When solid Ru(C10H18N2P)(C5Me5) (C10H18N2P has SMILES CC(C)(C)c1n[n-]c(C(C)(C)C)p1) (molecular crystal, space group C2/c, 4 formula units per primitive cell) is calculated with rev-vdW-DF2, the mean Ru-N bond length is 2.164 Å, the mean Ru-P bond length is 2.446 Å, the mean Ru-C bond length is 2.203 Å, the shortest intermolecular N-H contact is 2.41 Å, the shortest intermolecular H-H contact is 2.05 Å and the shortest intermolecular C-H contact is 2.75 Å.